{"formula": "BaPt₂Ge₂", "sg": "P4/nmm", "xc": "r2SCAN, from the optical spectrum", "plasma frequency of the Drude term [eV]": 4.50}
{"formula": "KNaTeO4", "sg": "Pmc21", "xc": "DFT-HSE06", "computed minimum direct band gap [eV]": 3.50}
{"formula": "AlI2Cl", "sg": "Cmc21", "xc": "r2SCAN+D4", "formation energy per atom [eV atom⁻¹]": -1.05}
{"formula": "Pt₂TeCl₂", "sg": "Ibam", "xc": "r2SCAN+rVV10", "net spin moment [μ_B/atom]": 0.00}